Simulation summary

Within r2SCAN, ZnPtF6 (P-31c) (at 600 K) is found to have a phonon frequency below which 50% of the heat is carried of 51 cm-1 and a phonon frequency below which 90% of the heat is carried of 156 cm-1. Within r2SCAN, Sm3NiGaS7 (P63) (at 300 K) is found to have a phonon frequency below which 50% of the heat is carried of 36 cm-1 and a phonon frequency below which 90% of the heat is carried of 86 cm-1. Mn₂Pt₂O₇ (Fd3̄m) (at 600 kelvin) was studied in r2SCAN+U, where its phonon frequency below which 50% of the heat is carried equals 75 cm-1 and its phonon frequency below which 90% of the heat is carried equals 247 cm-1. Within r2SCAN, Ti₇NbN₈ (Fm3̄m) (at 600 kelvin) is found to have a phonon frequency below which 50% of the heat is carried of 110 cm-1 and a phonon frequency below which 90% of the heat is carried of 198 cm-1. Within r2SCAN, BaAl₂TeO₆ (C2/c) (at 600 kelvin) is found to have a phonon frequency below which 50% of the heat is carried of 55 cm-1 and a phonon frequency below which 90% of the heat is carried of 323 cm-1. Na₂CaP₂O₇ (P1̄) (at 300 kelvin) was studied in r2SCAN, where its phonon frequency below which 50% of the heat is carried equals 62 cm-1 and its phonon frequency below which 90% of the heat is carried equals 256 cm-1. AgInSiS₄ (I4̄) (at 600 kelvin) was studied in r2SCAN, where its phonon frequency below which 50% of the heat is carried equals 25 cm-1 and its phonon frequency below which 90% of the heat is carried equals 75 cm-1. Within r2SCAN+rVV10, CuCrP₂S₆ (P2₁/c) (at 600 kelvin) is found to have a phonon frequency below which 50% of the heat is carried of 53 cm-1 and a phonon frequency below which 90% of the heat is carried of 108 cm-1. Within r2SCAN, Y₆IrO₁₂ (R3̄) (at 300 kelvin) is found to have a phonon frequency below which 50% of the heat is carried of 66 cm-1 and a phonon frequency below which 90% of the heat is carried of 143 cm-1. Within r2SCAN, Sr₂Ca₂P₂O (I4/mmm) (at 600 kelvin) is found to have a phonon frequency below which 50% of the heat is carried of 55 cm-1 and a phonon frequency below which 90% of the heat is carried of 272 cm-1. Within r2SCAN+rVV10, monoclinic InSe (C2/m) (at 600 kelvin) is found to have a phonon frequency below which 50% of the heat is carried of 37 cm-1 and a phonon frequency below which 90% of the heat is carried of 85 cm-1. NiPtO₃ (R3̄) (at 600 kelvin) was studied in r2SCAN+U, where its phonon frequency below which 50% of the heat is carried equals 79 cm-1 and its phonon frequency below which 90% of the heat is carried equals 146 cm-1.